Calculated properties

Ag<sub>2</sub>Ga<sub>2</sub>SeS<sub>3</sub> (C2), temperature: 400 by DFT (r2SCAN) → κ<sub>L</sub> along c at 400 K (r2SCAN-BTE) 0.65 W/mK